Simulation summary

With ωB97M-V/C-PCM//B3LYP-D4, we obtain for the aqueous cleavage of the Si-O bond of Si(OH)2F-OSi(OH)3 (a cluster model of SiO2) by HF with HCl (3 further explicit waters, etchant at 1 mol/L, its parts already together, associative path) (remark: this method missed its lab check; the change with temperature is unreliable) a log10 of the Eyring rate per bond in s⁻¹ (80 °C, 1 mol/L of preassociated etchant) of 5.5.